## AlCdZn (No. 99), -1% uniaxial strain along [110]
SCAN results
theoretical VBM–CBM gap: 0.0 eV

## Pb2ZrTiO6 (Pmm2), +1.5% biaxial strain in the (010) plane, other dimensions held
GGA-PBEsol results
theoretical direct band gap: 2.354 eV

## BiPSe₄ (No. 63)
r²SCAN results
mass density: 4.938 g/cc
average nearest-neighbor distance: 2.292 Å
a: 9.167 Å
unit cell dimension b: 8.063 Å
lattice constant c: 10.11 Å
average Se-site bond length (first coordination sphere): 2.212 Å

## GaInO₄Zn (No. 160), +0.5% uniaxial strain along [11-20]
GGA-PBE results
atomic volume: 12 Å^3/atom

## N₂TiV (No. 25), +2% biaxial strain in the (010) plane, other dimensions held
LDA (VWN) results
near-Fermi-level density of states (DOS, window half-width ≈ 0.2 eV): 0.832 states/eV per atom
average vF: 2.014 10⁵ m/s

## CuGaS₂ (No. 156), +2% biaxial strain in the (0001) plane
GGA-PBEsol results
remark: doubtful
average nearest-neighbor distance: 2.265 Å
minimum first-shell distance around S: 2.235 Å

## NbO₂ (No. 62), on the lattice of VO2
r²SCAN results
near-Fermi-level density of states (DOS, window half-width ≈ 0.4 eV): 0.259 states/eV per atom

## CdHg₂S₅Zn₂ (No. 44), -0.75% biaxial strain in the (010) plane
PET-MAD-S 1.6 (machine-learned potential) results
total energy per atom referenced to zero strain: 0.747 meV per atom
avg. in-plane stress (+ = tension): -0.696 GPa

## Na2YTe2F (Cmmm)
WC results
minimum optical phonon frequency ω_min at the Γ point (imaginary modes negative): 28.25 cm⁻¹

## Hg2SeTe (P3m1), +2% uniaxial strain along [11-20]
SevenNet-0 (machine-learned potential) results
total energy per atom referenced to zero strain: 0.691 meV per atom
longitudinal stress in uniaxial tension (+) or compression (−): 0.330 GPa

## Ba₂CdLa₂O₆ (No. 139)
vdW-DF-C09 results
theoretical VBM–CBM gap: 0.0 eV

## FeBN2 (P-6m2)
r²SCAN results
theoretical VBM–CBM gap: 0.0 eV

## skutterudite As₃Ir
GGA-PBEsol results
Voigt-Reuss-Hill Poisson ratio ν_VRH: 0.241
polycrystalline P-wave velocity: 5.398 km s⁻¹
vt (polycrystal): 3.153 km s⁻¹
elastic Debye temperature θD: 389.6 K

## Hg2ZnSe3 (I-4m2)
PBE0 results
theoretical direct band gap: 0.827 eV

## In₆N₅P (No. 156), -1.6% biaxial strain in the (0001) plane
LDA results
theoretical VBM–CBM gap: 0.0 eV

## Ni₂O₅Y₂ (No. 55)
PBE+U results
magnetic moment: 0.0 μB/atom